Calculated properties

crystal  symmetry  case  functional  remark  surface energy [J/m²]
AgGaHfS$_{4}$  Imma  (100) surface  r2SCAN+rVV10  -  0.5
CsRbLuGaO$_{4}$  I$\bar{4}$  (100) surface  r2SCAN  -  0.8
Si2(CN2)N2  Aea2  (111) surface  r2SCAN+rVV10  may be polar  1.8
MoTe$_{3}$O$_{9}$  P31c  (10$\bar{1}$0) surface  PBEsol  -  0.4
Sn5PoTe4  R3m  (10-14) surface  r2SCAN+rVV10  -  0.4
CaGa$_{2}$O$_{4}$  Pnma  (112) surface  PBEsol  -  1.1
Ba4Zr3TiO12  I4mm  (211) surface  r2SCAN  -  1.3
HgSnSe3  C222  (310) surface  r2SCAN+rVV10  -  0.5
CsCuO(O2)  P21/c  (010) surface  r2SCAN+U  -  0.2
Sc$_{3}$Pt$_{2}$AuSnSb$_{2}$  P3m1  (0001) surface  r2SCAN  may be polar  1.4
TiRh$_{2}$Pt$_{5}$BeSi  I4mm  (116) surface  r2SCAN  -  2.1
AgMgF$_{5}$  Imma  (112) surface  r2SCAN  may be polar  0.4
Ge$_{4}$Se$_{3}$  P$\bar{3}$1m  (10$\bar{1}$0) surface  r2SCAN  -  0.5
ScIn$_{3}$S$_{6}$  P$\bar{3}$1c  (30$\bar{3}$1) surface  r2SCAN  -  0.3
Ba$_{2}$LaAs$_{2}$Br  P$\bar{3}$m1  (0001) surface  r2SCAN  may be polar  0.6
Ag$_{2}$Ga$_{2}$TeS$_{3}$  C2  (11$\bar{1}$) surface  r2SCAN  -  0.4
KCu$_{4}$S$_{3}$  P4/mmm  (102) surface  r2SCAN  -  0.3
BaBe8As2P4  Immm  (105) surface  r2SCAN+rVV10  -  0.8
Cu3Ta7O19  P-1  (-213) surface  r2SCAN+U  perhaps lowered by a distortion  1.2
LuHfHO$_{3}$  R3m  (0001) surface  r2SCAN  may be polar  1.3
Cu7S3Cl4  R3  (10-11) surface  r2SCAN  -  0.3
MgCu3  Pm-3m  (100) surface  r2SCAN  -  1.3
Ni$_{5}$SnTe$_{2}$  I4/mmm  (001) surface  r2SCAN+rVV10  -  0.2
WMoSeS$_{3}$  P3m1  (11$\bar{2}$0) surface  r2SCAN+rVV10  -  2.1